Computed values

According to r2SCAN, tetragonal YPtCuAl<sub>2</sub> (I4mm, tetragonal) has a ρλ along the worst axis of 16.6 ×10⁻¹⁶ Ω m². At the r2SCAN level, orthorhombic SrAuCd (Pnma, orthorhombic) shows a ρλ along the worst axis of 22.6 ×10⁻¹⁶ Ω m².